HSE06-D3(BJ)//r2SCAN+rVV10 run on clean β2(2×4)-reconstructed GaAs(001), neutral Se atom on As's site, 2.55 nm² slab cell (remark: r2SCAN+rVV10 missed its lab check; includes a rearrangement of the surface; the reference has a trapped carrier, so it depends on that one's depth) finished: segregation energy from the seventh atomic layer to the third atomic layer (a fourfold site) (negative if favourable) = -0.40 eV, segregation energy from the seventh atomic layer to the third atomic layer (a threefold site next to one anion) (negative if favourable) = -1.07 eV